Computed values

formula & symmetry & case & method & remark & activation energy for migration in the (001) plane neglecting zero-point energy [eV] & migration energy E_m within the (001) plane including r2SCAN ZPE [eV] \\
\hline
Ta2C & P-3m1 & N migration by the interstitial mechanism & PBEsol on rescaled r²SCAN geometries & not checked against measurements & 2.72 & 2.72 \\